[WC] trigonal ordered Ga0.5Al1.5BAs3 [P31m, no. 157] (remark: doubtful: it includes the strain energy of another functional's geometry): energy of mixing from GaAlAs2 and BAlAs2 in the P3m1 structure = -30.65 meV/atom